Formula	Symmetry	Method	Free-carrier plasma energy [eV]
ZrTe3	P21/m	r2SCAN+D4, from the optical spectrum	3.12
Hg₉Se	R3̄m	r2SCAN+rVV10, from the optical spectrum	5.26